Compound  Case  Method  Remark  Result
reaction Ta((CH3)3CN)(N(CH3)2)3* → Ta((CH3)3CN)(CH3NCH2)(N(CH3)2)2* + H* on Si-terminated TaSi2(10-12)  -  harmonic transition-state theory on rev-vdW-DF2  this method missed its lab check on barriers  log10(kf/s⁻¹) at 200 °C 1.4; log10(kf/s⁻¹) at 300 °C 3.3; log10(kf/s⁻¹) at 400 °C 4.7; base-10 logarithm of the per-site reverse rate constant in s⁻¹ at 300 °C and unit coverages 0.6; reactive sticking coefficient at 300 °C (log10) -0.2
surface reaction CH₃CH₂CHC_ads → CH₃CHCHC_ads + H_ads on RhAl(110), Al/Rh termination  -  harmonic transition-state theory on RPBE//rev-vdW-DF2  -  log10(kf/s⁻¹) at 200 °C 3.5; log10(kf/s⁻¹) at 300 °C 5.0; log10(kf/s⁻¹) at 400 °C 6.2; base-10 logarithm of the per-site reverse rate constant in s⁻¹ at 300 °C and unit coverages 8.8
the reaction Ni(CH3NC(CH3)NCH2)(Me-amd)* → Ni(Me-amd)* + CH3NC(CH3)NCH2* on Ni/Si-terminated NiSi(111)  Me-amd: N,N'-dimethylacetamidinate  harmonic transition-state theory on r2SCAN+rVV10//rev-vdW-DF2  the same calculation in rev-vdW-DF2 missed its lab check on barriers; the barrier may be far too high, as the path may not begin at the reactant's lowest pose  log10(kf/s⁻¹) at 200 °C 1.8; log10(kf/s⁻¹) at 300 °C 3.9; log10(kf/s⁻¹) at 400 °C 5.4; base-10 logarithm of the per-site reverse rate constant in s⁻¹ at 300 °C and unit coverages 1.2
the reaction MoCl4* → MoCl3* + Cl* on Mo(110) precovered with 7.1 CH3 per nm²  1.12 nm² cell  harmonic transition-state theory on optB88-vdW//rev-vdW-DF2  the same calculation in rev-vdW-DF2 missed its lab check on clean surfaces' barriers; may be too fast, as any rise to the separated fragments isn't counted  log10(kf/s⁻¹) at 200 °C 5.5; log10(kf/s⁻¹) at 300 °C 6.8; log10(kf/s⁻¹) at 400 °C 7.7; log10 of the reactive sticking probability at 300 °C, assuming no blocking by the layer 0.0